First-principles data

We ran DFT-r2SCAN on the (010) surface of RbAg2Cl3 (space group Immm) (8.2 Å film) and found that its E_surf is 0.21 J/m^2.
When the Au5 Cu2 (001) surface (space group No. 15) (d_slab = 7.3 Å) is calculated with DFT-r2SCAN (remark: doubtful: the cells may differ in a second way, such as a distortion that only some of them made, so their differences needn't come from the stated change), the density of states N(E) averaged over approximately E_F ± 0.2 eV is 0.303 states/eV per atom.
When InGa2Al3P6 (space group R3) is calculated with vdW-DF2 (remark: doubtful: it includes the strain energy of another functional's geometry), the enthalpy of formation is -0.55 eV per atom.
We ran DFT-PBEsol on vanadium on the Pt site in L12 PtCu3 (1 in every 8 substituted) (remark: doubtful) and found that its M_tot per cell is 2.515 μ_B.
We ran r²SCAN+D3(BJ)-ATM on a neutral Se monovacancy (next to 1 Pt and 2 Sn) in a sheet of Pt1 S2 Se2 Sn1 (36 atoms per supercell) (remark: doubtful) and found that its EA is 4.58 eV.
When the As1 Ca2 H1 (100) surface (space group No. 129) (d_slab = 8.7 Å) is calculated with DFT-HSE06, the ionization potential (IP) is 3.28 eV.
We ran OFR2 on Fe on the Co site (11-fold site) in Co3 Ga4 (space group No. 166) (1 in every 12 substituted) and found that its density of states N(E) averaged over approximately E_F ± 0.4 eV is 0.720 states/eV per atom, its spin polarization near E_F is -12.05 %, its M_tot per cell is 2.321 μ_B and its highest spin moment of any atom is 1.507 μ_B.
When the Cu1 Lu1 O2 (11-20) surface (space group No. 166) (d_slab = 5.1 Å) is calculated with DFT-r2SCAN, the ionization potential (IP) is 3.74 eV.
When Y3CoTe (space group P21/m) is calculated with HSE12s, the density of states N(E) averaged over approximately E_F ± 0.4 eV is 0.574 states/eV per atom.
When the Au2 Bi1 Cu2 Sn3 (11-20) surface (space group No. 156) (d_slab = 10.7 Å) is calculated with DFT-PBEsol, the density of states N(E) averaged over approximately E_F ± 0.2 eV is 0.474 states/eV per atom.
We ran r²SCAN+D3(BJ) on neutral antisite Te on the Se sublattice (next to 3 Hf) in Hf1 Se2 Te2 Zr1 (space group No. 164) (48-atom supercell, referenced to the pure elements) and found that its formation energy is 0.86 eV.
When Ta on the Ti site (next to 2 Al and 10 Ti) in Al1 Ti8 (space group No. 139) (1 in every 24 substituted) is calculated with DFT-HSE06, the density of states N(E) averaged over approximately E_F ± 0.4 eV is 0.744 states/eV per atom.
We ran DFT-PBEsol on the Fe1 Mn3 (100) surface (space group No. 139) (d_slab = 5.2 Å) (remark: doubtful: the cells may differ in a second way, such as a distortion that only some of them made, so their differences needn't come from the stated change) and found that its workfunction is 4.78 eV.
We ran DFT-HSE06 on a neutral Ga monovacancy (site 4 of 6) in As4 Ga6 P1 Sb1 (space group No. 25) (24 atoms per supercell) and found that its calculated largest spacing between adjacent energy levels near the Fermi level is 0.739 eV and its calculated energy of the lowest unoccupied state relative to the highest occupied state is 0.000 eV.
When the scheelite-type calcium molybdate (001) surface (d_slab = 8.5 Å) is calculated with r²SCAN+rVV10, the EA is 4.00 eV.
When Br4 Cs2 I2 Th1 (space group No. 139) is calculated with DFT-HSE06, the m_e* is 1.15 mₑ.
We ran AM05 on a neutral P monovacancy (4-fold site) in Cu2 P3 Y2 (space group No. 2) (28-atom supercell, referenced to the pure elements) (remark: doubtful: it includes the strain energy of another functional's geometry) and found that its formation energy is 3.28 eV.
We ran DFT-r2SCAN on Co7 Cu3 (space group No. 38) and found that its average volume per atom is 11.0 Å3/atom.
We ran DFT-r2SCAN on a neutral Au-on-In antisite (next to 1 Ag and 8 Au) in Au6AgIn3 (space group P21/m) (40-atom cell, from the pure elements) and found that its formation energy is 0.70 eV.
We ran DFT-r2SCAN on the (101) surface of Rb2TcCl2Br4 (space group I4/mmm) (17.5 Å film) and found that its E_surf is 0.10 J/m^2.
When N on the O site (site 8 of 8) in Al2 Nb1 O8 Ta1 (space group No. 8) (dopant: N, 6.25%) is calculated with DFT-PBEsol (remark: doubtful), the calculated largest spacing between adjacent energy levels near the Fermi level is 2.393 eV.
We ran MACE-MPA-0+D3(BJ) (machine-learned potential) on Hg substituting for Cd (site 1 of 2) in MgCd2Zn3O6 (space group Pm) (1 in 4) and found that its substitutional energy is 1.65 eV.
When the Pd1 Rh1 Y1 Zn1 (110) surface (space group No. 216) (d_slab = 9.1 Å) is calculated with DFT (LDA) (remark: doubtful: it includes the strain energy of another functional's geometry), the E_surf is 1.64 J/m^2.
We ran MS-PBEl on In on the Cr site in Cr1 Ir3 (space group No. 221) (1 in every 8 substituted) and found that its density of states N(E) averaged over approximately E_F ± 0.4 eV is 0.742 states/eV per atom, its spin polarization near E_F is 23.25 %, its M_tot per cell is 8.559 μ_B and its highest spin moment of any atom is 2.249 μ_B.
We ran DD-r²SCANH on Ba3 Br2 Cl1 Sb1 (space group No. 123) and found that its calculated band gap E_g is 2.10 eV.
We ran DFT (LDA) on the (10-11) surface of AlB2 (space group P6/mmm) (18.3 Å film) and found that its density of states N(E) averaged over approximately E_F ± 0.2 eV is 0.098 states/eV per atom.
We ran DFT-HSE06 on the As1 La2 Se1 (110) surface (space group No. 123) (d_slab = 9.1 Å) (remark: doubtful) and found that its workfunction is 2.71 eV.
We ran DFT-PBEsol on InGa3As4 (space group Amm2) and found that its enthalpy of formation is -0.19 eV per atom.
We ran rMS-RPBEl on the (100) surface of ScTaO4 (space group Pmn21) (7.8 Å film) (remark: doubtful: it includes the strain energy of another functional's geometry) and found that its E_surf is 0.41 J/m^2.
When Au1 Co2 Cu1 Pt4 (space group No. 99) is calculated with DFT-r2SCAN (remark: doubtful: it includes the strain energy of another functional's geometry), the enthalpy of formation is -0.10 eV per atom.
When cubic perovskite SrFeO3 (space group Pm-3m) is calculated with DFT-r2SCAN, the elastic stiffness coefficient c44 is 118.1 GPa, the highest spin moment of any atom is 3.309 μ_B, the Poisson's ratio (Voigt–Reuss–Hill average) is 0.227, the polycrystalline longitudinal sound velocity is 7.215 km/s, the transverse sound velocity v_t of the polycrystalline aggregate is 4.290 km/s and the Debye characteristic temperature from elastic data is 631.6 K. As measured, it has an ordered moment of 2.7 μB (perovskite, for Fe, 77 K, helical spin structure).
When S on the N site in As1 In4 N1 P2 (space group No. 25) (1 in every 4 substituted) is calculated with DFT-HSE06, the density of states N(E) averaged over approximately E_F ± 0.4 eV is 0.098 states/eV per atom.